formula  case  theory  remark  gas-phase electronic part of the Gibbs energy barrier at 25 °C [kJ/mol]  continuum solvation part of the Gibbs energy barrier at 25 °C [kJ/mol]  zero-point part of the Gibbs energy barrier at 25 °C [kJ/mol]  thermal enthalpy part of the Gibbs energy barrier at 25 °C [kJ/mol]  entropic (-TΔS) part of the Gibbs energy barrier at 25 °C [kJ/mol]
the aqueous cleavage of the Si-Si bond of SiH2-Si on an edge of a ten-atom cage cut from silicon and capped with H, as on a (100) face (a cluster model of silicon) by acid hydrolysis with H3O⁺  3 further explicit waters, etchant at 1 mol/L, direct path with no adduct  ωB97M-V/SMD//B3LYP-D4  this method missed its lab check; probably too high, as the hydronium must stay beside the bond  162.9  -41.5  -7.6  -1.8  58.2
F⁻-induced Ga–O bond scission in the Ga2O3 model cluster Ga(OH)2(H2O)-OGa(OH)2(H2O) in water  plus 3 explicit H2O, etchant conc. 1 M, route beginning with attachment of the incoming group to the metal  ωB97M-V/SMD//B3LYP-D4  this method missed its lab check; the metal has fewer neighbors than in many solids, so may react far more easily than its film; the metal may hold too few waters; ωB97M-V's barriers on metals are below measured ones; forms with a further bridge, which can be much lower, were left out  13.3  8.8  -1.1  -3.1  6.7
the aqueous cleavage of the Si-Si bond of Si(SiH3)F2-SiH3 (a cluster model of silicon) by HF2⁻  6 further explicit waters, etchant at 1 mol/L, associative path  ωB97M-V/SMD//B3LYP-D4  this method missed its lab check; rough, as its top isn't a saddle; B3LYP-D4 and ωB97M-V disagree, so the saddle may be misplaced  50.6  -65.5  3.0  1.7  51.5
acid hydrolysis of the Ti–N bond by aqueous H3O⁺ in the TiF3-NHTi(OH)3 cluster model of an oxidized titanium nitride surface  hydrolysis reaction, 3 additional explicit waters, etchant concentration 1 mol/L  ωB97M-V/SMD//B3LYP-D4  this method missed its lab check; the metal has fewer neighbors than in many solids, so may react far more easily than its film; the metal may hold too few waters; ωB97M-V's barriers on metals are below measured ones; forms with a further bridge, which can be much lower, were left out  90.4  -36.4  -15.1  -0.9  2.0
the aqueous cleavage of the Si-Si bond of Si(OH)3-Si(GeH3)3 (a cluster model of SiGe) by HF2⁻  3 further explicit waters, etchant at 1 mol/L, associative path  ωB97M-V/SMD//B3LYP-D4  this method missed its lab check  -105.9  79.6  15.8  -2.9  62.3
Si-H bond cleavage in SiH(GeH3)(OH)-H (SiGe cluster model) by aqueous OH⁻  microsolvated by 3 extra waters, 1 mol/L etchant, associative route  ωB97M-V/SMD//B3LYP-D4  this method missed its lab check  33.5  12.5  -0.4  -6.4  16.8
the aqueous cleavage of the W-O bond of WO2(OH)-OWO2OH (a cluster model of WO3) by Cl⁻  3 further explicit waters, etchant at 1 mol/L, a path on which the metal first binds the new group  ωB97M-V/SMD//B3LYP-D4  this method missed its lab check; rough, as its top isn't a saddle; the metal has fewer neighbors than in many solids, so may react far more easily than its film; the metal may hold too few waters; ωB97M-V's barriers on metals are below measured ones; forms with a further bridge, which can be much lower, were left out  31.2  16.4  -5.1  -1.4  1.8
the aqueous cleavage of the Hf-O bond of Hf(OSiH3)2(OH)-OSiH3 (a cluster model of a silicate of Hf) by F⁻  3 further explicit waters, etchant at 1 mol/L, a path on which the metal first binds the new group  ωB97M-V/SMD//B3LYP-D4  this method missed its lab check; the metal has fewer neighbors than in many solids, so may react far more easily than its film; the metal may hold too few waters; ωB97M-V's barriers on metals are below measured ones; forms with a further bridge, which can be much lower, were left out  59.5  1.4  -1.2  -2.6  6.2
cleavage by aqueous H3PO4 of the Ti–N bond in a TiF3-NHTi(OH)3 cluster modeling the oxidized surface of titanium nitride  plus 3 explicit H2O, etchant conc. 1 M, route beginning with attachment of the incoming group to the metal  ωB97M-V/SMD//B3LYP-D4  this method missed its lab check; rough, as its top isn't a saddle; the metal has fewer neighbors than in many solids, so may react far more easily than its film; the metal may hold too few waters; ωB97M-V's barriers on metals are below measured ones; forms with a further bridge, which can be much lower, were left out  5.4  48.4  -13.1  4.2  -9.5
the aqueous oxidation of the Si-Si bond of Si(OH)3-Si(SiH3)(GeH3)2 (a cluster model of SiGe) by H2O2  3 further explicit waters, etchant at 1 mol/L, multistep oxidation  ωB97M-V/SMD//B3LYP-D4  this method missed its lab check  -16.3  47.3  3.9  -4.3  64.8
Si-Si bond cleavage in SiH2(SiH3)-SiH3 (a cluster model of silicon) by OH⁻ in aqueous solution  microsolvated by 6 extra waters, 1 mol/L etchant, associative route  ωB97M-V/SMD//B3LYP-D4  this method missed its lab check  -53.4  49.1  10.6  1.5  47.6
splitting of the SiH2-Si bond by HF at a (100)-type edge atom of a water-solvated ten-atom silicon cage with dangling bonds saturated by hydrogen  microsolvated by 3 extra waters, 1 mol/L etchant, associative route  ωB97M-V/SMD//B3LYP-D4  this method missed its lab check; rough, as its top isn't a saddle  103.0  -66.0  6.0  1.7  49.3